First-principles data

Q: What does EAM (force field) give for NiPt₂Pd₃Fe₂ (space group Pmm2)?
A: The V/N is 13.5 A^3/atom.

Task: estimate the MACE-MPA-0 (machine-learned potential) result for GaCoU (space group P6̄2m) (+1.6% equibiaxial strain in (0001)).
Answer: V/N 16.9 A^3/atom